Computed values

subsurface interstitial P under the Al/Sc-terminated Al3Sc(111) surface, 1.1 P atoms/nm², most stable site up to 2.15 Å deep by rev-vdW-DF2 (remark: a host atom moved far off its site; metastable, as a structure with a displaced host atom lies over 1 eV lower) → vibrational frequency of P in the fixed host (lowest of three modes) 221 cm⁻¹, vibrational frequency of P in the fixed host (middle of three modes) 234 cm⁻¹, vibrational frequency of P in the fixed host (highest of three modes) 324 cm⁻¹